Computed values

| compound | symmetry | case | theory | remark | result |
|---|---|---|---|---|---|
| SrPd5 | P6/mmm | neutral O interstitial, 36-atom cell | DFT-LDA | - | electronic density of states near the Fermi level (within about 0.4 eV) 0.831 states/eV per atom |
| Pd2As | P31m, no. 157 | P_As defect (site 1 of 2), 1 out of 9 | r2SCAN+rVV10 | - | electronic density of states near the Fermi level (within about 0.4 eV) 0.502 states/eV per atom |
| Sr2TiTaO6 | P4/mmm | neutral Ta interstitial, 30-atom cell | DFT (PBE) | - | electronic density of states near the Fermi level (within about 0.4 eV) 0.263 states/eV per atom |
| FeCoNi2B2 | Fmm2, no. 42 | - | vdW-DF-cx | - | electronic density of states near the Fermi level (within about 0.4 eV) 0.891 states/eV per atom; degree of spin polarisation around EF -32.13 %; highest spin magnetic moment among all atomic sites 2.044 μ_B |
| Sn5Si7 | Cm, no. 8 | - | DFT (PBE) | - | electronic density of states near the Fermi level (within about 0.4 eV) 0.086 states/eV per atom |
| Zr2PtZn | P4mm, no. 99 | Al_Zn defect, x_Al = 12.5% | DFT (PBEsol) | - | electronic density of states near the Fermi level (within about 0.4 eV) 0.592 states/eV per atom |
| ScAl2As3 | P-6m2, no. 187 | neutral V_As defect (next to 6 Al), 24 atoms per supercell | DFT (PBEsol) | - | electronic density of states near the Fermi level (within about 0.4 eV) 0.336 states/eV per atom |
| VMo3N4 | P-3m1 | - | DFT (PBEsol) | - | electronic density of states near the Fermi level (within about 0.4 eV) 0.419 states/eV per atom |
| FeNbO4 | Cmmm, no. 65 | N_O defect (next to 2 Fe and 1 Nb), in-plane biaxial strain of +2%, (001)-oriented ({001} in the tetragonal setting), 1 of 16 sites doped | DFT (PBE) | not the ground state | electronic density of states near the Fermi level (within about 0.4 eV) 0.312 states/eV per atom; degree of spin polarisation around EF -47.61 %; total magnetic moment per cell 17 μ_B; highest spin magnetic moment among all atomic sites 3.928 μ_B |
| Ti2MoWC2N2 | Pm, no. 6 | - | DFT (PBE) | - | electronic density of states near the Fermi level (within about 0.4 eV) 0.329 states/eV per atom; degree of spin polarisation around EF -2.26 %; highest spin magnetic moment among all atomic sites 0.573 μ_B; TiWCN–TiMoCN mixing energy (P3m1 endmembers as reference) -0.944 meV atom⁻¹ |
| Sn2InSbSe5 | Cm | - | rSCAN | - | electronic density of states near the Fermi level (within about 0.4 eV) 0.223 states/eV per atom |
| Ge3C | P3m1 | neutral Ge vacancy (site 2 of 6), 32-atom cell | PBE+D3(BJ) | - | electronic density of states near the Fermi level (within about 0.4 eV) 0.164 states/eV per atom |
| Ti2Ni2Cu2Al9 | P3m1, no. 156 | Co_Ni defect (next to 8 Al and 3 Ti), x_Co = 25% | DFT-LDA | - | electronic density of states near the Fermi level (within about 0.4 eV) 0.459 states/eV per atom |
| Ti2HfCN2 | P-3m1, no. 164 | neutral V_C defect, 24 atoms per supercell | DFT (PBEsol) | - | electronic density of states near the Fermi level (within about 0.4 eV) 0.322 states/eV per atom |
| HfSiTe | - | Se_Te defect in a sheet, biaxially strained in plane by +0.5%, doped at 1 in 8 | rev-vdW-DF2 | doubtful | electronic density of states near the Fermi level (within about 0.4 eV) 0.259 states/eV per atom |
| TiSb2 | I4/mcm | - | DFT (PBEsol) | - | electronic density of states near the Fermi level (within about 0.4 eV) 0.437 states/eV per atom |
| NbSnS4 | P2/m, no. 10 | - | optB88-vdW | - | electronic density of states near the Fermi level (within about 0.4 eV) 0.361 states/eV per atom |
| rhombohedral Sb | R-3m, no. 166 | Cd_Sb defect, 1 out of 32 | DFT (PBEsol) | - | electronic density of states near the Fermi level (within about 0.4 eV) 0.322 states/eV per atom |
| B20 NiSi | P213 | neutral Ni-on-Si antisite, 32-atom cell | DFT (PBE) | doubtful: the average over energy may be far from the value at the Fermi level itself, and can even change the other way | electronic density of states near the Fermi level (within about 0.4 eV) 0.364 states/eV per atom |
| Pt2Al3 | P-3m1, no. 164 | Cd_Al defect (11-fold site), -0.8% biaxial strain in the (0001) plane, 1/27 doping | r2SCAN meta-GGA | - | electronic density of states near the Fermi level (within about 0.4 eV) 0.183 states/eV per atom |
| NiAs-type NiSe | - | Fe_Ni defect, 1 out of 16 | DFT (PBEsol) | - | electronic density of states near the Fermi level (within about 0.4 eV) 0.727 states/eV per atom; degree of spin polarisation around EF -6.28 %; total magnetic moment per cell 1.634 μ_B; highest spin magnetic moment among all atomic sites 1.441 μ_B |
| Ti3C2Si MAX phase | - | P_C defect, 1 out of 16 | DFT (PBEsol) | - | electronic density of states near the Fermi level (within about 0.4 eV) 0.320 states/eV per atom |
| CsCl-type LiPd | Pm-3m | - | LDA (VWN) | - | electronic density of states near the Fermi level (within about 0.4 eV) 0.329 states/eV per atom |
| ZrTiTe2Se2 | - | 2D sheet | DFT-LDA | - | electronic density of states near the Fermi level (within about 0.4 eV) 0.356 states/eV per atom |
| Ni3Sn | P63/mmc, no. 194 | neutral V_Ni defect, 24 atoms per supercell | DFT (PBEsol) | - | electronic density of states near the Fermi level (within about 0.4 eV) 0.772 states/eV per atom |
| rock-salt HfN | Fm-3m, no. 225 | neutral V_Hf defect, 32 atoms per supercell | DFT (PBE) | - | electronic density of states near the Fermi level (within about 0.4 eV) 0.290 states/eV per atom |
| NbW2MoSe8 | Pmm2, no. 25 | Cl_Se defect (next to 2 Mo and 1 W), 1 out of 16 | r2SCAN meta-GGA | doubtful: the average over energy may be far from the value at the Fermi level itself, and can even change the other way | electronic density of states near the Fermi level (within about 0.4 eV) 0.275 states/eV per atom |
| TaW2N3 | R32, no. 155 | Ti_Ta defect, +2% biaxial strain in the (0001) plane, 1/4 doping | r2SCAN meta-GGA | - | electronic density of states near the Fermi level (within about 0.4 eV) 0.431 states/eV per atom |
| Ta2Se3S | P3m1, no. 156 | - | LDA (VWN) | - | electronic density of states near the Fermi level (within about 0.4 eV) 0.475 states/eV per atom |
| TaNbC2 | P-6m2, no. 187 | P_C defect, x_P = 25% | WC | - | electronic density of states near the Fermi level (within about 0.4 eV) 0.457 states/eV per atom |
| NbPb2 | P6222, no. 180 | Mo_Nb defect, x_Mo = 11.1% | r2SCAN+rVV10 | - | electronic density of states near the Fermi level (within about 0.4 eV) 0.563 states/eV per atom |
| TiIrO4 | Cmmm, no. 65 | N_O defect (next to 2 Ir and 1 Ti), x_N = 12.5% | DFT-LDA | - | electronic density of states near the Fermi level (within about 0.4 eV) 0.288 states/eV per atom |